Al(C2H5)Cl2 adsorbed on Al/Co-terminated CoAl(110) / rev-vdW-DF2 (remark: some starts fell apart, so it may be short-lived) / longest aluminum-chlorine bond length in the adsorbate 2.37 Å